We ran Meep, on r2SCAN with the gap of HSE06 on MgTe (F-43m) and found that its efficiency of a flat lens's zone at 532 nm is 54 %.
We ran Meep, on r2SCAN+rVV10 with the gap of HSE06 on LaAcO2Te (I4mm) and found that its efficiency of a flat lens's zone at 532 nm is 67 %.